First-principles data

1. HCHO* → HCO* + H* on Ru(0001) with 1.9 nm⁻² of preadsorbed 1,3-cyclohexadiene, 1.59 nm² cell, chd: 1,3-cyclohexadiene: harmonic transition-state theory on RPBE//rev-vdW-DF2 (remark: an adsorbed state may be short-lived) log10 of the backward rate constant in s⁻¹ (300 °C, per site at unit coverages) 7.3
2. the reaction SiH3Cl* → SiH2Cl* + H* on Ni/Si-terminated NiSi(111) precovered with 1.9 dmap per nm², 1.54 nm² cell, dmap: 1-dimethylamino-2-propoxide: harmonic transition-state theory on rev-vdW-DF2 (remark: this method missed its lab check on clean surfaces' barriers; the layer rearranges into a lower form than its reference; the layer has a lower arrangement that the search missed) log10 of the backward rate constant in s⁻¹ (300 °C, per site at unit coverages) 3.6
3. SiH3CH3* → CH3* + SiH3* on iPr-amd-precovered (1.3 nm⁻²) Co/Si-terminated CoSi(100), 1.56 nm² cell, iPr-amd: N,N'-diisopropylacetamidinate: harmonic transition-state theory on rev-vdW-DF2 (remark: this method missed its lab check on clean surfaces' barriers; the barrier may be too high, as the path starts above the reactants' lowest state) log10 of the backward rate constant in s⁻¹ (300 °C, per site at unit coverages) 2.2, log10 of the reaction probability per collision from the gas (300 °C, if the layer doesn't block it) -3.6
4. Si2H6* + F* → SiH3SiH2* + HF* over Ir(211) at an F precoverage of 12.8 per nm², surface cell area 1.09 nm²: harmonic transition-state theory on r2SCAN+rVV10//rev-vdW-DF2 (remark: the same calculation in rev-vdW-DF2 missed its lab check on clean surfaces' barriers; the layer rearranges into a higher form than its reference, and a lower one may exist; an adsorbed state may be short-lived; an adsorbate has partly split; an earlier saddle may be higher) log10 of the backward rate constant in s⁻¹ (300 °C, per site at unit coverages) -10.8
5. reaction Rh(CH2CHCHCH2)(Cp)* + O* → Rh(Cp)* + CH2CHCHCH2O* on Rh(211): harmonic transition-state theory on rev-vdW-DF2 (remark: this method missed its lab check on barriers; an adsorbate's ring lies on the surface, and has nearly left its metal; the path may rise further; a much lower path may exist; only an estimate, as no saddle converged) log10 of the backward rate constant in s⁻¹ (300 °C, per site at unit coverages) -7.6
6. AlH(CH3)2I(ads) → AlH(CH3)I(ads) + CH3(ads) on Al/Cu-terminated θ CuAl2(101): harmonic transition-state theory on optB88-vdW//rev-vdW-DF2 (remark: the same calculation in rev-vdW-DF2 missed its lab check on barriers; the surface itself rearranges; the barrier may be far too high, as the path may not begin at the reactant's lowest pose) log10 of the backward rate constant in s⁻¹ (300 °C, per site at unit coverages) 4.6
7. the reaction SiH4* → SiH3* + H* on Mo(321) precovered with 6.3 I per nm², 1.11 nm² cell: harmonic transition-state theory on r2SCAN+rVV10//rev-vdW-DF2 (remark: the same calculation in rev-vdW-DF2 missed its lab check on clean surfaces' barriers) log10 of the backward rate constant in s⁻¹ (300 °C, per site at unit coverages) 2.2, log10 of the reaction probability per collision from the gas (300 °C, if the layer doesn't block it) 0.0
8. reaction Zr(N(CH3)2)3(Cp)* → Zr(CH3NCH2)(N(CH3)2)2(Cp)* + H* on Al-terminated D023-ZrAl3(110): harmonic transition-state theory on RPBE//rev-vdW-DF2 log10 of the backward rate constant in s⁻¹ (300 °C, per site at unit coverages) 1.9, log10 of the reaction probability per collision from the gas (300 °C) -22.6
9. the reaction Co(tmeda)Cl2* + BH2* → Co(tmeda)Cl* + BH2Cl* on Co(0001), tmeda: tetramethylethylenediamine: harmonic transition-state theory on optB88-vdW//rev-vdW-DF2 (remark: the same calculation in rev-vdW-DF2 missed its lab check on barriers; a pose with a barely broken bond is lower; the barrier may be far too high, as the path may not begin at the reactant's lowest pose; the path's real top is probably higher; only an estimate, as no saddle converged; further bonds break past the saddle) log10 of the backward rate constant in s⁻¹ (300 °C, per site at unit coverages) 0.3